Crystal  Space group  Case  Method  Remark  Result
KFeMo2O8  P-3m1  -  PBEsol+DMFT  -  maximum dynamically screened moment of a d shell in the paramagnetic state 4.642 μB; largest instantaneous d-shell magnetic moment 4.678 μB
RuI₃ (ruthenium triiodide)  P-31m, no. 162  2D form, number of layers: 2  PBEsol+DMFT  -  maximum dynamically screened moment of a d shell in the paramagnetic state 0.643 μB; largest instantaneous d-shell magnetic moment 1.480 μB; quasiparticle mass renormalization 1.744
Fe₃Sn  -  (10-10)-oriented film, roughly 9 angstroms thick  PBEsol+DMFT  -  maximum dynamically screened moment of a d shell in the paramagnetic state 2.228 μB; largest instantaneous d-shell magnetic moment 2.559 μB
Cd₂MnSbO₆  C2/m, no. 12  copper atom occupying a cadmium lattice site, 1 out of 8  PBEsol+DMFT  not the ground state  maximum dynamically screened moment of a d shell in the paramagnetic state 3.906 μB; largest instantaneous d-shell magnetic moment 3.984 μB
TaNbC₂  I4₁/amd, no. 141  -  PBEsol+DMFT  -  maximum dynamically screened moment of a d shell in the paramagnetic state 0.062 μB; largest instantaneous d-shell magnetic moment 1.651 μB; quasiparticle mass renormalization 1.034
Sc4ZrTi6Mn5P8  Cmm2  -  PBEsol+DMFT  -  maximum dynamically screened moment of a d shell in the paramagnetic state 3.403 μB; largest instantaneous d-shell magnetic moment 3.588 μB
Cu2InAlO4  C2/m  neutral In vacancy, 32-atom cell  PBEsol+DMFT  -  maximum dynamically screened moment of a d shell in the paramagnetic state 0.007 μB; largest instantaneous d-shell magnetic moment 0.325 μB
V2W5C2N5  P3m1  -  PBEsol+DMFT  -  maximum dynamically screened moment of a d shell in the paramagnetic state 0.111 μB; largest instantaneous d-shell magnetic moment 1.715 μB